{"formula": "Pd2 S2 Se1 Te1", "sg": "Pc", "xc": "DFT (PBEsol)", "enthalpy of mixing ΔH_mix from the Pca21 end members PdSeS and PdTeS [meV/atom]": 5.817}